{"compound": "LaCuAuSn₂", "space_group": "P4/nmm", "method": "r2SCAN", "width of the hyperbolic region [eV]": 0.00, "average interband contribution to Im(ε) in the 800–2500 nm range": 33}
{"compound": "La2Rh2Zn15", "space_group": "R-3m", "method": "r2SCAN", "width of the hyperbolic region [eV]": 0.00, "average interband contribution to Im(ε) in the 800–2500 nm range": 61}
{"compound": "Ca₄RuZn", "space_group": "C2/c", "method": "r2SCAN", "width of the hyperbolic region [eV]": 0.00, "average interband contribution to Im(ε) in the 800–2500 nm range": 35}
{"compound": "Y₂Mg₃Au₄", "space_group": "P3̄m1", "method": "r2SCAN", "width of the hyperbolic region [eV]": 0.00, "average interband contribution to Im(ε) in the 800–2500 nm range": 43}
{"compound": "Mg₁₅In₄Sn", "space_group": "P4/mmm", "method": "r2SCAN", "width of the hyperbolic region [eV]": 0.00, "average interband contribution to Im(ε) in the 800–2500 nm range": 41}
{"compound": "Ca₂PdPt₄Si₃", "space_group": "P4̄m2", "method": "r2SCAN", "width of the hyperbolic region [eV]": 0.00, "average interband contribution to Im(ε) in the 800–2500 nm range": 34}
{"compound": "PrNi5", "space_group": "P6/mmm", "method": "r2SCAN", "width of the hyperbolic region [eV]": 0.00, "average interband contribution to Im(ε) in the 800–2500 nm range": 45}
{"compound": "TiAl₅", "space_group": "Cmmm", "method": "r2SCAN", "width of the hyperbolic region [eV]": 0.00, "average interband contribution to Im(ε) in the 800–2500 nm range": 52}
{"compound": "Pd", "space_group": "R3̄m", "method": "r2SCAN", "width of the hyperbolic region [eV]": 0.00, "average interband contribution to Im(ε) in the 800–2500 nm range": 47}
{"compound": "Mg3Ag4Al2", "space_group": "C2/m", "method": "r2SCAN", "width of the hyperbolic region [eV]": 0.00, "average interband contribution to Im(ε) in the 800–2500 nm range": 46}
{"compound": "NiIrCu2", "space_group": "C2/m", "method": "r2SCAN", "width of the hyperbolic region [eV]": 0.00, "average interband contribution to Im(ε) in the 800–2500 nm range": 61}
{"compound": "Mo3Rh4", "space_group": "Immm", "method": "r2SCAN", "width of the hyperbolic region [eV]": 0.00, "average interband contribution to Im(ε) in the 800–2500 nm range": 63}
{"compound": "Ba₆Mg₅In", "space_group": "Immm", "method": "r2SCAN", "width of the hyperbolic region [eV]": 0.00, "average interband contribution to Im(ε) in the 800–2500 nm range": 24}
{"compound": "SrNiRuGa₂", "space_group": "I4̄m2", "method": "r2SCAN", "width of the hyperbolic region [eV]": 0.00, "average interband contribution to Im(ε) in the 800–2500 nm range": 37}
{"compound": "Ba₂Au₄Ge₅", "space_group": "Fmmm", "method": "r2SCAN", "width of the hyperbolic region [eV]": 0.00, "average interband contribution to Im(ε) in the 800–2500 nm range": 45}
{"compound": "ScNiRhIr", "space_group": "Pmmm", "method": "r2SCAN", "width of the hyperbolic region [eV]": 0.00, "average interband contribution to Im(ε) in the 800–2500 nm range": 55}
{"compound": "La₂MgPd₅", "space_group": "I4mm", "method": "r2SCAN", "width of the hyperbolic region [eV]": 0.00, "average interband contribution to Im(ε) in the 800–2500 nm range": 32}
{"compound": "AgGaSn₂", "space_group": "P4/mmm", "method": "r2SCAN", "width of the hyperbolic region [eV]": 0.00, "average interband contribution to Im(ε) in the 800–2500 nm range": 66}
{"compound": "SrSn₄Se₈", "space_group": "R3̄m", "method": "r²SCAN+rVV10", "width of the hyperbolic region [eV]": 0.37, "average interband contribution to Im(ε) in the 800–2500 nm range": 1.4}
{"compound": "Ca₂RhGa", "space_group": "R3m", "method": "r²SCAN+rVV10", "width of the hyperbolic region [eV]": 0.00, "average interband contribution to Im(ε) in the 800–2500 nm range": 19}
{"compound": "Sc₄Rh₂CuIn", "space_group": "R3̄m", "method": "r2SCAN", "width of the hyperbolic region [eV]": 0.00, "average interband contribution to Im(ε) in the 800–2500 nm range": 30}
{"compound": "LaCdTl", "space_group": "P6₃/mmc", "method": "r2SCAN", "width of the hyperbolic region [eV]": 0.00, "average interband contribution to Im(ε) in the 800–2500 nm range": 33}
{"compound": "Sc₂NbZn", "space_group": "P4/mmm", "method": "r2SCAN", "width of the hyperbolic region [eV]": 0.00, "average interband contribution to Im(ε) in the 800–2500 nm range": 39}
{"compound": "SrCaSn₃", "space_group": "Cmcm", "method": "r2SCAN", "width of the hyperbolic region [eV]": 0.00, "average interband contribution to Im(ε) in the 800–2500 nm range": 21}
{"compound": "Ti₂Ta₃W₂", "space_group": "C2/m", "method": "r2SCAN", "width of the hyperbolic region [eV]": 0.00, "average interband contribution to Im(ε) in the 800–2500 nm range": 46}
{"compound": "La₂Ag₃ZnGa₄", "space_group": "P4̄m2", "method": "r2SCAN", "width of the hyperbolic region [eV]": 0.00, "average interband contribution to Im(ε) in the 800–2500 nm range": 31}
{"compound": "La₂PdAgAs₂O₂", "space_group": "P4̄m2", "method": "r2SCAN", "width of the hyperbolic region [eV]": 0.96, "average interband contribution to Im(ε) in the 800–2500 nm range": 6.0}
{"compound": "TiTa₂Si₂", "space_group": "P4/mbm", "method": "r2SCAN", "width of the hyperbolic region [eV]": 0.00, "average interband contribution to Im(ε) in the 800–2500 nm range": 43}
{"compound": "Ni₆Ge₂Sb", "space_group": "P6̄2m", "method": "r2SCAN", "width of the hyperbolic region [eV]": 0.00, "average interband contribution to Im(ε) in the 800–2500 nm range": 34}
{"compound": "SrPdGa", "space_group": "P6₃/mmc", "method": "r2SCAN", "width of the hyperbolic region [eV]": 0.29, "average interband contribution to Im(ε) in the 800–2500 nm range": 21}
{"compound": "MgIn2", "space_group": "Cmcm", "method": "r2SCAN", "width of the hyperbolic region [eV]": 0.00, "average interband contribution to Im(ε) in the 800–2500 nm range": 87}
{"compound": "Ca₃Ni₂Ga₃", "space_group": "Cmcm", "method": "r2SCAN", "width of the hyperbolic region [eV]": 0.00, "average interband contribution to Im(ε) in the 800–2500 nm range": 42}